Compound & Space group & Case & Method & Substitution energy [eV] \\
\hline
Al1 Ga1 In1 P3 & #44 & point defect Sn$_{\mathrm{P}}$ (next to 2 Al and 2 In), 1 in 15 & PET-OMat-S (machine-learned potential) & 2.2 \\